DFT results

the gas-phase reaction Ru(C2H5)Cp(CO)2 + HOSiH2OSiH2OH → Ru(OSiH2OSiH2OH)Cp(CO)2 + C2H6, second reactant: a molecular model of a pair of neighbouring silanols; surface modeled: silica
functional: ωB97X-D3(BJ)
H-O Mayer bond order (longer reacting bond in the second reactant): 0.93